First-principles data

When AsSSe in P3121, No. 152 is calculated with DFT (r2SCAN), the energy of cohesion is 2.86 eV atom⁻¹.